DFT results

Formula, Space group, Functional, Result
Al18Co8FeMn9, C2/m, PBEsol, calculated density 5.86 g cm⁻³; ΔE vs. competing phases 27 meV per atom; DOS(E_F) 0.42 per eV per atom
Ru6Ca4O19, I23, r2SCAN, calculated density 4.76 g cm⁻³; ΔE vs. competing phases 60 meV per atom; atomization energy per atom 5.17 eV/atom
Ti3Sr3O8, P4/mmm, r2SCAN, bulk modulus B_0 150 GPa
Cd2Zn2TeSe3, C2, DD-r²SCANH with spin-orbit coupling, excess of the smallest direct bandgap over the fundamental bandgap at the DD-r2SCANH level 0.00 eV